Calculated properties

In₅RhTi (P4/mmm) / r²SCAN / modulus of rigidity 35.6 GPa / Young's modulus of elasticity 94.1 GPa / Poisson's ratio 0.32 / density ρ 8.20 g/cm^3 / B 87.5 GPa / universal anisotropy index (5G_V/GR + KV/KR − 6) 0.17
Dion–Jacobson Ta₂NdRbO₇ (P4/mmm) / r²SCAN / modulus of rigidity 33.2 GPa / Young's modulus of elasticity 88.4 GPa / Poisson's ratio 0.33 / density ρ 7.00 g/cm^3 / B 81.8 GPa / universal anisotropy index (5G_V/GR + KV/KR − 6) 12
Ti₄CrS₈ (C2/m) / r²SCAN / modulus of rigidity 48.4 GPa / Young's modulus of elasticity 115 GPa / Poisson's ratio 0.18 / density ρ 3.54 g/cm^3 / B 57.7 GPa / universal anisotropy index (5G_V/GR + KV/KR − 6) 0.44
InMg₃Sr₂ (R-3m) / r²SCAN / modulus of rigidity 21.1 GPa / Young's modulus of elasticity 51.5 GPa / Poisson's ratio 0.22 / density ρ 3.34 g/cm^3 / B 30.8 GPa / universal anisotropy index (5G_V/GR + KV/KR − 6) 0.18
La2Rh3PdGa4 (P-4m2) / r²SCAN / modulus of rigidity 27.4 GPa / Young's modulus of elasticity 76.4 GPa / Poisson's ratio 0.40 / density ρ 8.52 g/cm^3 / B 122 GPa / universal anisotropy index (5G_V/GR + KV/KR − 6) 0.22
Sn₂InRh₃Y₃ (Amm2) / r²SCAN / modulus of rigidity 33.8 GPa / Young's modulus of elasticity 92.1 GPa / Poisson's ratio 0.36 / density ρ 8.14 g/cm^3 / B 111 GPa / universal anisotropy index (5G_V/GR + KV/KR − 6) 1.1
RhPt9Sn2 (P4/mmm) / r²SCAN / modulus of rigidity 60.0 GPa / Young's modulus of elasticity 166 GPa / Poisson's ratio 0.38 / density ρ 18.2 g/cm^3 / B 229 GPa / universal anisotropy index (5G_V/GR + KV/KR − 6) 0.26
AgBSe₂ (C2/c) / r2SCAN+rVV10 / modulus of rigidity 15.2 GPa / Young's modulus of elasticity 38.4 GPa / Poisson's ratio 0.27 / density ρ 5.84 g/cm^3 / B 12.2 GPa / universal anisotropy index (5G_V/GR + KV/KR − 6) 5.9
Al₄IrSrSi₂ (P4/mmm) / r²SCAN / modulus of rigidity 59.9 GPa / Young's modulus of elasticity 150 GPa / Poisson's ratio 0.25 / density ρ 4.98 g/cm^3 / B 99.4 GPa / universal anisotropy index (5G_V/GR + KV/KR − 6) 0.03
Al₅HfMg₂ (I4/mmm) / r²SCAN / modulus of rigidity 47.3 GPa / Young's modulus of elasticity 119 GPa / Poisson's ratio 0.26 / density ρ 4.25 g/cm^3 / B 83.8 GPa / universal anisotropy index (5G_V/GR + KV/KR − 6) 0.72
Ca3IrN3 (P63/m) / r²SCAN / modulus of rigidity 43.1 GPa / Young's modulus of elasticity 112 GPa / Poisson's ratio 0.30 / density ρ 5.15 g/cm^3 / B 92.3 GPa / universal anisotropy index (5G_V/GR + KV/KR − 6) 1.1
MgGa2O4 (Cm) / r²SCAN / modulus of rigidity 97.0 GPa / Young's modulus of elasticity 249 GPa / Poisson's ratio 0.28 / density ρ 5.32 g/cm^3 / B 192 GPa / universal anisotropy index (5G_V/GR + KV/KR − 6) 0.56; vs observed: MgGa2O4 (spinel, Fd-3m): density = 5.298 g/cm³ (X-ray density), bulk modulus = 192 GPa (single crystal, 298 K, derived from measured elastic stiffnesses)